compound & space group & method & volume [Å³/atom] \\
\hline
CdF$_{3}$Tl & Pnma, no. 62 & r²SCAN+rVV10 & 16.0 \\
Bi$_{2}$S$_{4}$Sr & Pnma, no. 62 & r²SCAN+rVV10 & 25.7 \\